[r2SCAN+rVV10] free-standing (101) slab of nonpolar orthorhombic (Pbcn) HfO2 with 3 cation layers, 4.9 x 5.7 x 5.2 Å reference cell for hkl, uncovered surfaces (remark: not checked against measurements; the film left that phase as it relaxed, and what it became depends on the search; the k-mesh can miss a band edge): ionisation energy (mean of both faces) = 7.08 eV, electron affinity averaged over both surfaces = 2.50 eV, computed band gap Eg (counting any surface states) = 4.6 eV
[r2SCAN+rVV10] slab model of the tetragonal ZrO2 (101) surface (P42/nmc, free-standing, 5 cation layers), hkl in the 3.6 × 3.6 × 5.2 Å cell setting, 2×1 surface supercell, pristine surfaces (remark: the same calculation in HSE06 missed its lab check; the k-mesh can miss a band edge): ionization energy from the bulk VBM averaged over both surfaces = 7.58 eV
[one-shot HSE06 on r2SCAN+rVV10 orbitals and geometries] unsupported 12-cation-layer (001) slab cleaved from ferroelectric o-Hf0.5Zr0.5O2 (Pca21), polar along c, Hf and Zr ordered in alternate layers, positive face carrying 1 extra OH⁻ and negative face 1 extra H⁺ per 26 Å² (remark: this method missed its lab check; sensitive to the arrangement of H; the k-mesh can miss a band edge): IP (bulk VBM, P⁺ surface) = 7.79 eV, depth of the bulk valence band maximum below the vacuum level of the negative polar face = 7.17 eV
[r2SCAN+rVV10] unsupported (01-12) slab of corundum-type α-Al2O3 (space group R-3c) containing 8 cation layers, hkl in the 4.8 × 4.8 × 13.0 Å cell setting, O → 2 F substitution at a coverage of 1 per 24 Å² on each surface (remark: not checked against measurements; the k-mesh can miss a band edge): ionisation energy (mean of both faces) = 9.39 eV, electron affinity averaged over both surfaces = 3.58 eV, computed band gap Eg (counting any surface states) = 5.8 eV
[one-shot HSE06 on r2SCAN+rVV10 orbitals and geometries] I41/amd TiO2 (anatase) as a freestanding (001) slab 6 cation layers thick, (2×2) surface cell of 57 Å², 6 HF adsorbed per side (remark: not checked against measurements; some molecules are loosely bound and turn easily; sensitive to the arrangement of H; the k-mesh can miss a band edge): ionisation energy (mean of both faces) = 8.53 eV